Ti2Ni4Pd5Al (P4/mmm), (113) slab, no spin | LDA | surface energy: 2.27 J/m2
BiRuS (Pbca), (011) surface | r²SCAN | surface energy: 1.10 J/m2
C54 TiGe2, (001) slab | PBEsol | surface energy: 1.75 J/m2
Tl4ZrTe4 (R-3), (41-50) slab | r2SCAN+rVV10 | surface energy: 0.25 J/m2
ZnBe4Se4S (P21), (10-2) slab | r2SCAN+rVV10 | surface energy: 0.65 J/m2
Cr3Se4 (Fd-3m), (110) slab | r²SCAN | surface energy: 0.77 J/m2
Tl11AuPa4F32 (P1), (1-10) surface | r²SCAN | surface energy: 0.19 J/m2
LiCu2SbS4 (I-4), (123) slab | r2SCAN+rVV10 (remark: may be polar) | surface energy: 0.57 J/m2
NaCu3Ga2Nb2O12 (Pn-3), (100) slab | r²SCAN (remark: may be polar) | surface energy: 1.07 J/m2
Sr2LuNbO6 double perovskite, (100) slab | r²SCAN | surface energy: 1.26 J/m2
MgTi6Ru7 (R-3), (07-72) surface | r²SCAN | surface energy: 2.83 J/m2
LiHg2InS4 (Pmn21), (100) surface | r2SCAN+rVV10 | surface energy: 0.48 J/m2
Na3SbO (P-1), (1-11) slab | r²SCAN | surface energy: 0.38 J/m2
ScPt2Al (Fm-3m), (111) slab | r²SCAN | surface energy: 1.47 J/m2
BaSiF6 (R-3m), (11-20) slab | r2SCAN+rVV10 | surface energy: 0.45 J/m2
MgHf2N2Se2 (R-3m), (01-12) slab | r2SCAN+rVV10 | surface energy: 1.09 J/m2
Ca3Ga3Ge2SbO14 (P321), (20-21) surface | PBEsol (remark: may be polar) | surface energy: 1.17 J/m2
ScMnB2 (Pnma), (201) surface | r²SCAN | surface energy: 2.44 J/m2
LiBaCuS2 (Fddd), (102) surface | r²SCAN | surface energy: 0.50 J/m2
Y3As2O (P4/nmm), (001) surface | r²SCAN | surface energy: 0.89 J/m2
IrGa (C2/m), (100) surface | r²SCAN | surface energy: 1.31 J/m2
CoIr2 (P63/mmc), (0001) slab | LDA | surface energy: 2.43 J/m2
Sc2Zr3CoNi4Sn5 (C2), (31-1) slab | r²SCAN | surface energy: 1.65 J/m2
LiTi4Ta14Re16Bi4 (P4/mmm), (001) surface | r²SCAN | surface energy: 0.21 J/m2
Cs2CaSiO4 (I-4), (101) slab | r²SCAN (remark: perhaps lowered by a distortion) | surface energy: 0.59 J/m2
NaSrAs (P-62m), (11-21) surface | r²SCAN (remark: may be polar) | surface energy: 0.68 J/m2
Ti3Nb2Ru2 (R-3m), (21-37) slab | r²SCAN | surface energy: 2.62 J/m2
Sr10Ca2Ga4Al10O32Te (I-4), (110) slab | r²SCAN (remark: may be polar) | surface energy: 1.14 J/m2
TbNiSiH2 (P63/mmc), (11-24) slab, no spin | r²SCAN | surface energy: 1.54 J/m2
delafossite AgAlO2 (R-3m), (01-12) surface | r²SCAN | surface energy: 0.99 J/m2
RhSF (P42/mmc), (001) slab | r²SCAN | surface energy: 0.75 J/m2
Mg2Al2Si6C7O3 (P-3m1), (11-21) slab | r2SCAN+rVV10 (remark: may be polar) | surface energy: 2.98 J/m2